First-principles data

r2SCAN+rVV10 run on a 5-atom Rh cluster on bare RuO2(110), lowest form found, unreacted with the surface (remark: this method missed its lab check; the intact adatom is only metastable; the slab's magnetism may be an artefact) finished: −E_form per atom of the adsorbed cluster, relative to isolated adatoms (positive = stable) = 1.17 eV, dissociation energy for loss of one atom as an isolated adatom = 1.67 eV
PBEsol run on a 3-atom Cu cluster on 4H-SiC(0001), with one H on each top Si atom, lowest form found, unreacted with the surface (remark: the same calculation in r2SCAN+rVV10 missed its lab check; rests on an intact structure that is metastable against reacting with the surface; a cluster reacted with the surface in this method) finished: −E_form per atom of the adsorbed cluster, relative to isolated adatoms (positive = stable) = 0.80 eV, dissociation energy for loss of one atom as an isolated adatom = 1.25 eV
r2SCAN+rVV10 run on 2-atom Ta cluster on TiN(111) terminated by a complete F layer at the positions of the next N layer, energetically lowest form found, including reactive binding to the surface (remark: this method missed its lab check; it reacts with the surface, and a lower structure may well be missing; an idealized termination) finished: −E_form per atom of the adsorbed cluster, relative to isolated adatoms (positive = stable) = 1.16 eV, E/atom above the bulk metal = 3.07 eV, per-atom atomisation energy of the adsorbed cluster into gas-phase atoms, leaving the clean slab = 5.23 eV
r2SCAN+rVV10 run on supported Re_2 on the bare CoSi2(111) surface terminated by the Si-Co-Si trilayer, best structure from the search, no reaction with the substrate (remark: this method missed its lab check; rests on an intact structure that is metastable against reacting with the surface) finished: −E_form per atom of the adsorbed cluster, relative to isolated adatoms (positive = stable) = -1.90 eV, dissociation energy for loss of one atom as an isolated adatom = -3.80 eV, E/atom above the bulk metal = 2.38 eV, per-atom atomisation energy of the adsorbed cluster into gas-phase atoms, leaving the clean slab = 5.58 eV
PBEsol run on 6-atom Sb cluster on β-Si3N4(10-10) with 4.5 NH2 and 4.5 NH per nm², best structure from the search, no reaction with the substrate (remark: the same calculation in r2SCAN+rVV10 missed its lab check) finished: −E_form per atom of the adsorbed cluster, relative to isolated adatoms (positive = stable) = 2.08 eV, dissociation energy for loss of one atom as an isolated adatom = 2.68 eV, per-atom atomisation energy of the adsorbed cluster into gas-phase atoms, leaving the clean slab = 2.64 eV, ΔE of fission into supported clusters of size 4 and 2 = 0.99 eV, ΔE of fission into supported clusters of size 3 and 3 = 1.63 eV
PBEsol run on a 2-atom Cu cluster on α-cristobalite SiO2(101) with 4.9 single silanols per nm², lowest form found, unreacted with the surface (remark: the same calculation in r2SCAN+rVV10 missed its lab check; the intact adatom is only metastable) finished: −E_form per atom of the adsorbed cluster, relative to isolated adatoms (positive = stable) = 1.22 eV, dissociation energy for loss of one atom as an isolated adatom = 2.45 eV
PBEsol run on 5-atom Mg cluster on the Ta(110) surface, best structure from the search, no reaction with the substrate (remark: the same calculation in r2SCAN+rVV10 missed its lab check) finished: −E_form per atom of the adsorbed cluster, relative to isolated adatoms (positive = stable) = 0.01 eV, E/atom above the bulk metal = -0.44 eV, per-atom atomisation energy of the adsorbed cluster into gas-phase atoms, leaving the clean slab = 2.16 eV, ΔE of fission into supported clusters of size 3 and 2 = 0.14 eV
HSE06+D3(BJ)//r2SCAN+rVV10 run on a 6-atom Nb cluster on bare MgO(100), lowest form found, unreacted with the surface (remark: the same calculation in r2SCAN+rVV10 missed its lab check) finished: −E_form per atom of the adsorbed cluster, relative to isolated adatoms (positive = stable) = 2.64 eV, per-atom atomisation energy of the adsorbed cluster into gas-phase atoms, leaving the clean slab = 4.45 eV, ΔE of fission into supported clusters of size 4 and 2 = 3.27 eV
r2SCAN+rVV10 run on a 3-atom Sb cluster on Al(111), lowest form found, unreacted with the surface (remark: this method missed its lab check) finished: −E_form per atom of the adsorbed cluster, relative to isolated adatoms (positive = stable) = -0.17 eV, dissociation energy for loss of one atom as an isolated adatom = -0.20 eV, per-atom atomisation energy of the adsorbed cluster into gas-phase atoms, leaving the clean slab = 3.09 eV
HSE06+D3(BJ)//r2SCAN+rVV10 run on Mg_6 on 2D hexagonal BN (monolayer), best structure from the search, no reaction with the substrate (remark: the same calculation in r2SCAN+rVV10 missed its lab check; a larger cell may hold a lower, longer shape) finished: −E_form per atom of the adsorbed cluster, relative to isolated adatoms (positive = stable) = 0.28 eV, per-atom atomisation energy of the adsorbed cluster into gas-phase atoms, leaving the clean slab = 0.54 eV, ΔE of fission into supported clusters of size 4 and 2 = 0.52 eV
PBEsol run on a 2-atom Sn cluster on monolayer 1T-SnS2, lowest form found, unreacted with the surface (remark: the same calculation in r2SCAN+rVV10 missed its lab check) finished: −E_form per atom of the adsorbed cluster, relative to isolated adatoms (positive = stable) = -0.08 eV, dissociation energy for loss of one atom as an isolated adatom = -0.17 eV
r2SCAN+rVV10 run on Rh_3 on W(110)-(2×1)-O (0.5 ML, threefold hollow sites), energetically lowest form found, including reactive binding to the surface (remark: this method missed its lab check; it reacts with the surface, and a lower structure may well be missing) finished: −E_form per atom of the adsorbed cluster, relative to isolated adatoms (positive = stable) = 0.25 eV